r²SCAN+D3(BJ) run on ZrNiAs (space group Cmcm, no. 63), -1.6% isotropic strain within the (001) plane finished: longest As–neighbour distance in the first coordination sphere = 2.204 angstrom, out-of-plane strain normal to (001) = 2.346 %
HISS run on CrPtF6 (space group P-1, no. 2) finished: computed electronic band gap = 4.19 eV
HSE06 hybrid DFT run on V7Ru (space group I4/mmm, no. 139), uniaxial strain ∥ [001]: -3% finished: electronic DOS in a window of about ±0.2 eV centered on the Fermi energy = 0.750 states/eV per atom, energy relative to the unstrained structure = 4.700 meV/atom, uniaxial stress (tension positive) = -4.578 GPa
DFT (PBEsol) run on Pd3Pt3Ge8 (space group Pm, no. 6), Pm atomic arrangement with 50% mixed pairs finished: formation energy = -0.37 eV per atom
SCAN+rVV10 run on Sr2HfSe4 (space group I4/mmm), on the lattice of Ba2HfSe4 finished: computed electronic band gap = 0.74 eV
rVV10 run on C19Cr2Fe3O19Sb2 (space group P-1, no. 2), uniaxial strain ∥ [010]: -3% (remark: doubtful: the cell isn't fully relaxed) finished: computed minimum direct band gap = 1.517 eV
HSE12s run on ZrRu2N (space group P4/nmm) (remark: doubtful) finished: min. optical phonon freq. at Γ (imag. as negative) = -68.21 cm^-1
HSE06+D3 run on C2H6Cd (space group P21/c), +4.5% shear strain between [010] and [100] finished: mean nearest-neighbor separation = 1.207 angstrom, min. Cd–1NN distance = 2.128 angstrom, longest Cd–neighbour distance in the first coordination sphere = 2.137 angstrom